DFT results

amorphous InGaZnO4 of low density (5.24 g/cm³), In atom (neighbours O at 2.09, 2.11, 2.12, 2.17 and 2.22 Å; nearest metal In at 3.11 Å; 2.29 Å from the defect) at an O vacancy (charge +1; the missing O was bonded to 2 In and 1 Ga; nearest metals Ga at 1.8 Å, In at 2.3 Å, In at 2.4 Å, Ga at 3.2 Å and In at 3.4 Å) by r²SCAN (remark: not checked against measurements; a learned potential made the glass; this method's Ga and In couplings were 30 to 70% too small in two measured radicals; the isotropic part lacks core polarization; this form is never the stable one in HSE06) -> ¹¹⁵In isotropic hyperfine coupling constant 109 MHz, principal hyperfine parameter Aii of ¹¹⁵In (smallest in magnitude) 102 MHz, ¹¹⁵In hyperfine interaction along the principal axis of second-strongest coupling 103 MHz, principal value of A(¹¹⁵In) with the largest magnitude 122 MHz